Formula  Symmetry  System  Method  Remark  Result  experimental value
Pt2CuGa  P4/mmm  -  PET-OMat-S (machine-learned potential)  without LO-TO splitting  highest Γ-point phonon frequency 203 1/cm  -
AlMo4N2Ru  P-6m2  in the Ti4RuAlN2 lattice  r2SCAN meta-GGA  -  DOS near EF (about ±0.2 eV) 0.862 states/eV per atom  -
Mo2Cu  I4/mmm  -  DFT (PBEsol)  -  DOS near EF (about ±0.2 eV) 1.071 states/eV per atom; Fermi velocity averaged over the Fermi surface 2.636 10⁵ m/s; Hill shear modulus 71.09 GPa; isotropic Young's modulus in the Voigt–Reuss–Hill (VRH) scheme 193.3 GPa; elastic constant C11 319.7 GPa; elastic constant C12 213.6 GPa  -
ordered AlP0.5As0.5  Pmc2_1  at p = 6 GPa  r2SCAN meta-GGA  -  lowest optical phonon frequency at Γ (imaginary shown as negative) 72.33 1/cm; mean κ_lat (T = 300 K) 49.87 W/m-K; κl,avg (300 K, no isotope scattering) 49.87 W/m-K  -
Sc2SbBi  P63/mmc  -  HSE06 hybrid DFT  -  average volume per atom 26 Å3/atom  -
GaGeP  P3m1  +4.5% shear strain between [0001] and [11-20]  DFT-LDA  without LO-TO splitting  highest Γ-point phonon frequency 378 1/cm  -
ordered Cd0.8Hg0.2S0.2Te0.8  R3m  -  r2SCAN meta-GGA  -  formation energy from the elements -0.5 eV atom⁻¹  -
FeGaNiTa  I-4m2  -  HSE06 hybrid DFT  -  DOS near EF (about ±0.4 eV) 0.217 states/eV per atom; spin polarization around the Fermi energy 28.05 %; highest spin magnetic moment among all atomic sites 1.798 μ_B  -
MoIr  P4/mmm  -  MS2  -  calculated band-gap energy 0.0 eV  MoIr (Pmma): band gap = 0 eV (a metal, no gap)
MgRhCuGa  F-43m  -  DFT (PBEsol)  -  lowest optical phonon frequency at Γ (imaginary shown as negative) 126.6 1/cm  -
AgAuSn8  C222  -  r2SCAN meta-GGA  -  longest center-to-vertex distance in the Au coordination polyhedron 2.899 angstrom  -
InAl2AsSb2  P3m1  -  r2SCAN meta-GGA  -  a 4.336 angstrom; cell length c 10.70 angstrom; density ρ 4.646 g/cm3; mean nearest-neighbor separation 2.634 angstrom  -
Zr3PtCu2Al3  P-62m  -  EAM (force field)  doubtful: it relaxed to a cell whose proportions differ from the given one's by over 8%  average volume per atom 17 Å3/atom  -
BN  P-6m2  +1.5% [0001] uniaxial strain, lateral dimensions fixed  DFT-LDA  -  lowest optical phonon frequency at Γ (imaginary shown as negative) 50.28 1/cm  -
Ga2InZr  I-4m2  in the ZrInAl2 lattice  HISS  -  calculated band-gap energy 0.0 eV  -
GeSe2  R-3m  -  rev-vdW-DF2  -  DOS near EF (about ±0.2 eV) 0.575 states/eV per atom; Fermi velocity averaged over the Fermi surface 3.764 10⁵ m/s  -
FrPtH2  Cmcm  -  HSE06 hybrid DFT  doubtful: the k-mesh, or the interpolation on it, may be too coarse  DOS near EF (about ±0.2 eV) 0.154 states/eV per atom  -
YLuV2O8  I-4  -  r2SCAN+D3(BJ)-ATM  -  lowest optical phonon frequency at Γ (imaginary shown as negative) 130.1 1/cm; orientationally averaged electronic relative permittivity εr,∞ 4.733; directionally averaged long-wavelength refractive index 2.175; birefringence (ne − no) -0.103  -
ordered CuIn0.75Ga0.25O2  P-3m1  -  DFT (PBEsol)  -  lowest optical phonon frequency at Γ (imaginary shown as negative) 24.44 1/cm; mean κ_lat (T = 300 K) 9.766 W/m-K; κph(300 K) perpendicular to the c axis 7.793 W/m-K; c-axis κ_lat at 300 K 13.71 W/m-K; κl,avg (300 K, no isotope scattering) 9.892 W/m-K  -
AlSc4Zn3  R-3m  -  r2SCAN meta-GGA  -  formation energy from the elements -0.4 eV atom⁻¹  -
La2Y2O4TeSe  Amm2  -1% biaxial strain in the (001) plane  r2SCAN meta-GGA  -  calculated band-gap energy 2.6 eV  -
Cs2ZnCl2Br2  I4/mmm  -  r2SCAN0+SOC  -  calculated minimum vertical band gap 5.277 eV  -
AlB2FeO6  R-3  -  HISS  not the ground state  elastic constant C33 315.8 GPa; elastic constant C44 108.5 GPa; highest spin magnetic moment among all atomic sites 4.310 μ_B; Voigt-Reuss-Hill Poisson ratio ν_VRH 0.254; aggregate compressional wave velocity VP 10.04 km/s; polycrystalline transverse sound velocity 5.765 km/s  -
BaClPtSr  P2_1/m  -  DFT (PBEsol)  -  B0 35 GPa  -
L12 MnNi3  Pm-3m  ε_[110] = +1%, uniaxial  HSE06 hybrid DFT  -  DOS near EF (about ±0.2 eV) 0.311 states/eV per atom; spin polarization around the Fermi energy -23.34 %; highest spin magnetic moment among all atomic sites 3.951 μ_B; strain energy per atom 0.619 meV per atom; uniaxial stress (tension positive) 1.673 GPa  unstrained MnNi3 (Pm-3m): ordered moment = 3.2 μB (for Mn, ordered alloy)
TaNbN  P31m  -  r2SCAN-L  -  DOS near EF (about ±0.2 eV) 0.371 states/eV per atom  -
AgInZn  F-43m  -  DFT (PBEsol)  -  average volume per atom 21 Å3/atom  -
Br2I4InNa2Sc  P-1  -  DFT (PBEsol)  without LO-TO splitting  highest Γ-point phonon frequency 226 1/cm  -
ordered CuAlS1.5Te0.5  C2  +0.75% biaxial strain parallel to (100)  DSH  -  calculated minimum vertical band gap 2.913 eV  -
ordered Sn0.5Si0.5O2  P222_1  -  HSE06 hybrid DFT  -  average volume per atom 18 Å3/atom  -
CdPbSe4Sn2  C2/m  -  r2SCAN meta-GGA  -  average volume per atom 27 Å3/atom  -
ordered HgS0.2Se0.6Te0.2  Imm2  -  PET-OMat-S (machine-learned potential)  -  B0 40 GPa  -